Calculated properties

RPBE//r2SCAN+rVV10 predicts that the reaction O-WCl4* + H2S → O-WCl3(SH)* + HCl (co-reactant's ligand exchange; following O-H* + WCl5 → O-WCl4* + HCl; the grafted W is bonded to one O and one OH of the surface) on silanol-terminated SiO2(101) in the α-cristobalite structure, α_OH = 4.9 OH/nm² (single silanols only) (periodic surface cell, 1.63 nm²) (remark: not checked against measurements) has an E_ads before reaction (negative = bound) of -0.53 eV, a reaction energy ΔE, separated reactants → separated products of -0.40 eV, an E(separated products, best site found) − E(separated reactants) of -0.51 eV, a ΔE_rxn from the separated reactants to the adsorbed products, prior to desorption of 0.13 eV and an energy of desorption of the gaseous product of -0.52 eV.